First-principles data

Calculations on silver iron aluminum oxide (Ag2FeAlO4) (space group P-3m1, trigonal) with r²SCAN+U shifted to the HSE06 gap yield a calculated absorption edge offset above E_g of 0.34 eV, a direct-transition absorption onset at α = 10 × 10⁴ cm⁻¹ of 3.28 eV, an optical absorption coefficient for vertical transitions at a wavelength of 589 nm of 0.00 per μm and a η_max of an ideal 0.5 μm thick solar cell (direct transitions only) of 6.2 %.
Calculations on the Hf-Pt-Bi compound Hf3Pt4Bi4 (space group I-42m, tetragonal) with r²SCAN shifted to the HSE06 gap + spin-orbit coupling yield a calculated absorption edge offset above E_g of 0.23 eV, a direct-transition absorption onset at α = 10 × 10⁴ cm⁻¹ of 1.36 eV, an optical absorption coefficient for vertical transitions at a wavelength of 589 nm of 38 per μm and a η_max of an ideal 0.5 μm thick solar cell (direct transitions only) of 11.9 %.
With r²SCAN shifted to the HSE06 gap, we obtain for copper scandium sulfide (CuScS2) (space group Pnma, orthorhombic) a calculated absorption edge offset above E_g of 0.36 eV, a direct-transition absorption onset at α = 10 × 10⁴ cm⁻¹ of 2.75 eV, an optical absorption coefficient for vertical transitions at a wavelength of 589 nm of 0.00 per μm and a η_max of an ideal 0.5 μm thick solar cell (direct transitions only) of 9.9 %.
With r²SCAN+rVV10 shifted to the HSE06 gap, we obtain for strontium erbium selenide (SrEr2Se4) (space group Pnma, orthorhombic) (remark: 4f levels left out) a calculated absorption edge offset above E_g of 0.79 eV, a direct-transition absorption onset at α = 10 × 10⁴ cm⁻¹ of 3.58 eV, an optical absorption coefficient for vertical transitions at a wavelength of 589 nm of 0.00 per μm and a η_max of an ideal 0.5 μm thick solar cell (direct transitions only) of 5.4 %.
With r²SCAN shifted to the HSE06 gap, we obtain for barium bismuth oxide (Ba2Bi2O7) (space group Imma, orthorhombic) a calculated absorption edge offset above E_g of 0.60 eV, a direct-transition absorption onset at α = 10 × 10⁴ cm⁻¹ of 2.75 eV, an optical absorption coefficient for vertical transitions at a wavelength of 589 nm of 1.6 per μm and a η_max of an ideal 0.5 μm thick solar cell (direct transitions only) of 15.7 %.
Calculations on Cu2BeGeTe4 (space group I-4, tetragonal) with r²SCAN+rVV10 shifted to the HSE06 gap yield a calculated absorption edge offset above E_g of 0.40 eV, a direct-transition absorption onset at α = 10 × 10⁴ cm⁻¹ of 1.55 eV, an optical absorption coefficient for vertical transitions at a wavelength of 589 nm of 34 per μm and a η_max of an ideal 0.5 μm thick solar cell (direct transitions only) of 16.3 %.
With r²SCAN shifted to the HSE06 gap + spin-orbit coupling, we obtain for Ga2PoSe2 (space group I41md, tetragonal) a calculated absorption edge offset above E_g of 0.15 eV, a direct-transition absorption onset at α = 10 × 10⁴ cm⁻¹ of 2.41 eV, an optical absorption coefficient for vertical transitions at a wavelength of 589 nm of 3.0 per μm and a η_max of an ideal 0.5 μm thick solar cell (direct transitions only) of 24.0 %.
Calculations on potassium palladium protactinium telluride (KPdPaTe3) (space group Cmcm, orthorhombic) with r²SCAN+rVV10 shifted to the HSE06 gap yield a calculated absorption edge offset above E_g of 0.40 eV, a direct-transition absorption onset at α = 10 × 10⁴ cm⁻¹ of 1.77 eV, an optical absorption coefficient for vertical transitions at a wavelength of 589 nm of 30 per μm and a η_max of an ideal 0.5 μm thick solar cell (direct transitions only) of 22.2 %.